| Formula | Space group | Functional | Result |
|---|---|---|---|
| Bi$_2$Rb$_3$Cl$_6$F$_3$ | P-3m1, trigonal | r2SCAN+rVV10 | effective hole mass parallel to the ab plane 2.7 m0; c-axis hole mass m$_h$,c 0.70 m0 |
| SnPbRb2O4 | Pmn21 | r²SCAN | hole eff. mass (a direction) 0.35 m0; effective mass of holes in the b direction 31 m0; c-axis hole mass m$_h$,c 36 m0 |